First-principles data

rev-vdW-DF2 gives the band of the O-H stretch of OH bonded to Hf (the highest in wavenumber of 3 such; one mode per cell) at the reacting site before the step Hf-O-H* + HfCl4 → Hf-O-HfCl3* + HCl (earlier: HfCl4 binds at O-H and loses Cl as HCl, then H2O replaces the grafted group's Cl with OH, releasing HCl (three times)) on hydroxylated α-cristobalite SiO2(101) (single silanols, 4.9 OH/nm²) (1.6 nm² cell) (remark: not checked against measurements) an infrared intensity (per cell, field normal to the surface) of 99 km/mol.
r²SCAN with HSE06 band edges gives Cr at an interstitial site in rhombohedral Pb2ZrTiO6 (space group R3m) (remark: a lower state may be missing; a further charge may be stable) a highest stable charge of 6 e and a lowest stable charge of 1 e.